Calculated properties

When Ge on Al's site next to Hf on Al's site in alpha-Al2O3 (R-3c) (in its lowest form at each charge) is calculated with DFT-HSE06 (remark: the supercell may bias an open shell's anisotropy; a charge isn't stable at this strain; not checked against measurements), the defect level E(-1/-2) − Ev, (001) biaxial strain of -2% is 7.191 eV.